At the r²SCAN+rVV10 level, a CsCrTe2(11-20) slab (R-3m) (4.1 Å film) (remark: doubtful: it includes the strain energy of another functional's geometry) shows a surface energy γ of 0.33 J/m². At the TASK level, a Se dopant on an As site in K2SiAs2 (Ibam) (1 in 12) shows a net magnetic moment of the simulation cell (spin only) of 1.005 μ_B and a maximum local spin moment of 0.249 μ_B. At the PET-MAD-S 1.6 (machine-learned potential) level, BaYPd2Ga2 (P-3m1) shows an elastic stiffness constant C44 of 19.02 GPa, a Poisson's ratio from the Hill-averaged bulk and shear moduli of 0.348, a longitudinal wave speed cL in a polycrystal of 3.656 km/s, a polycrystalline transverse sound velocity of 1.763 km/s and a θD from elastic constants of 206.4 K. At the OFR2 level, LiCuNb2Se6 (R3) (remark: doubtful: it includes the strain energy of another functional's geometry) shows a ΔEf of -0.71 eV per atom. At the DFT-HSE06 level, a Sb dopant on a Te site (site 3 of 7) in Cd7ZnSeTe7 (Cm) (1 in 21) (remark: doubtful) shows a calculated largest gap near EF of 0.903 eV, a net magnetic moment of the simulation cell (spin only) of 0.000 μ_B and a maximum local spin moment of 0.000 μ_B. According to DFT-r2SCAN, ThRh2B2C (I4/mmm) has a density of states within about 0.2 eV of the Fermi energy of 0.176 states/eV per atom. According to DFT-r2SCAN, a WNi2Cu(110) slab (P4/mmm) (7.5 Å film) has a workfunction of 4.66 eV. At the EAM (force field) level, Ta4W5 (I4/mmm) shows an elastic stiffness constant C44 of 122.6 GPa, a Poisson's ratio from the Hill-averaged bulk and shear moduli of 0.312, a longitudinal wave speed cL in a polycrystal of 4.665 km/s, a polycrystalline transverse sound velocity of 2.440 km/s and a θD from elastic constants of 318.1 K. According to DFT-r2SCAN, ZrTaTiWC4 (Cm) has a density of states within about 0.4 eV of the Fermi energy of 0.335 states/eV per atom, a Hill-averaged shear modulus GH of 206.3 GPa, a Young's modulus (Voigt–Reuss–Hill average) of 502.9 GPa, an energy of mixing ΔE_mix (reference states: ZrTi2WC4 and ZrTa2WC4, both in space group C2/m) of -14.77 meV/atom, a Poisson's ratio from the Hill-averaged bulk and shear moduli of 0.219 and a longitudinal wave speed cL in a polycrystal of 7.445 km/s. According to DFT-r2SCAN, a Ni dopant on a Co site in LaCo (R-3m) (1 in 14) has a density of states within about 0.4 eV of the Fermi energy of 1.372 states/eV per atom. At the vdW-DF2 level, the (101) surface of Y2NiAl4Si2 (I4/mmm) (8.0 Å film) shows a workfunction of 4.21 eV. According to DFT-HSE06, a neutral Ge vacancy in HfGeO4 (P4/nbm) (48-atom cell, from the pure elements) (remark: doubtful: it includes the strain energy of another functional's geometry) has a formation energy E_f of 13.06 eV. According to DFT-r2SCAN, a Ba2SeTe(001) slab (Pmmn) (9.6 Å film) has a surface energy γ of 0.54 J/m². According to DFT-r2SCAN, an YSc4AlN6(100) slab (C2/m) (4.7 Å film) (remark: doubtful: the cell's symmetry or starting geometry may have kept it from a lower structure) has a surface energy γ of 3.25 J/m². At the DFT-r2SCAN level, a Ti dopant on a Hf site in CaHfCu4Al2 (P-6m2) (1 in 4) shows a substitution energy of 0.26 eV. At the DFT-r2SCAN level, a NiAgF2(11-20) slab (R-3m) (4.4 Å film) shows an average nearest-neighbour interatomic distance of 2.107 Å, a z_max − z_min of the slab's atomic positions of 2.941 Å and a shortest interatomic distance of 1.875 Å. At the DFT-r2SCAN level, a Sn dopant on a vanadium site in Ta5VCN5 (P3m1) (1 in 4) shows a lattice parameter along the a axis of 2.947 Å, a cell parameter along the c axis of 17.11 Å, an average distance from the impurity site to the 6 nearest atoms of 2.265 Å and an atomic volume change ΔΩ/Ω0 of 1.690 %. At the optB88-vdW level, an Ir dopant on a Bi site in Ba2BiTaO6 (R-3) (1 in 4) (remark: doubtful: it includes the strain energy of another functional's geometry) shows a substitution energy of 2.27 eV. According to PET-OMAD-S (machine-learned potential), neutral interstitial C in CaScSe2 (P4/nmm) (32-atom cell, from the pure elements) has a formation energy E_f of 2.46 eV. According to DFT-PBEsol, Se substituting for Sb (next to 1 In and 5 Sn) in InSn2Sb3 (I4/mmm) (1 in 15) has a substitution energy of -0.74 eV. According to TASK, ZrSn3O8 (Immm) has a calculated energy band gap of 3.50 eV. At the SCAN level, Li2AgVS3Se (Cm) shows a median optical transition energy of 4.794 eV. At the DFT-PBEsol level, an Au dopant on a Pd site in ScPdNi2 (P4/mmm) (1 in 8) shows a lattice parameter along the a axis of 3.790 Å, a cell parameter along the c axis of 3.716 Å, an average distance from the impurity site to the 12 nearest atoms of 2.681 Å and an atomic volume change ΔΩ/Ω0 of 0.497 %. At the r²SCAN+rVV10 level, the (110) surface of Zr2Ti2CrN5 (I4/mmm) (8.7 Å film) (remark: doubtful: it includes the strain energy of another functional's geometry) shows a surface energy γ of 1.56 J/m². According to DFT-PBEsol, Al substituting for Pt (next to 2 Co and 10 Pt) in CoPt5 (P-62m) (1 in 30) has a substitution energy of -2.54 eV. At the PET-OMat-S (machine-learned potential) level, a neutral missing Ni atom (next to 6 Fe and 6 Ni) in Fe2Ni7 (P-31m) (27-atom cell, Ni-rich) shows a formation energy E_f of 1.70 eV. At the DFT-r2SCAN level, a LaCuNiGe2(100) slab (I-4m2) (6.3 Å film) (remark: doubtful) shows a density of states within about 0.2 eV of the Fermi energy of 0.657 states/eV per atom. At the DFT-HSE06 level, a neutral missing Al atom in GaAl6BN8 (F-43m) (32-atom cell) (remark: doubtful: the moment doesn't fit the electron count, so bands are partly filled on this k-mesh) shows a calculated largest gap near EF of 2.121 eV, a calculated E_LUMO − E_HOMO of 0.000 eV, a net magnetic moment of the simulation cell (spin only) of 0.500 μ_B and a maximum local spin moment of 0.447 μ_B. At the SG4 level, a Lu dopant on an Y site in LaYGe3 (C2/c) (1 in 6) shows a density of states within about 0.4 eV of the Fermi energy of 0.522 states/eV per atom. At the DFT-PBEsol level, a neutral Pt vacancy (site 1 of 3) in La4Pt3Zn (Pmm2) (32-atom cell, from the pure elements) shows a formation energy E_f of 2.22 eV. According to rVV10, a HfTaNb(100) slab (I4mm) (8.4 Å film) (remark: doubtful: it includes the strain energy of another functional's geometry) has a surface energy γ of 2.27 J/m². According to SOGGA, a neutral Se vacancy (site 3 of 4) in CdZnSSe (R3m) (48-atom cell, from the pure elements) (remark: doubtful: it includes the strain energy of another functional's geometry) has a formation energy E_f of 2.18 eV.